{"formula": "bare W(110) slab", "case": "surface W atom (bonded to 10 W, and to Sn of the adsorbate; level with the adsorbate-free surface's top heavy atom) beside intact adsorbed Sn(NMe2)4, adsorbed at a surface density of 0.88 × 10¹⁴ per cm²", "xc": "RPBE ΔSCF on r2SCAN+rVV10 geometries", "remark": "its lab check passed, but had no case like this; at best metastable, as a reacted form is lower", "core-level W 4f7/2 binding energy (from the Fermi level, calibrated to one measured line) [eV]": 31.13, "core-level W 4f7/2 binding-energy shift (relative to the substrate's own line) [eV]": -0.26}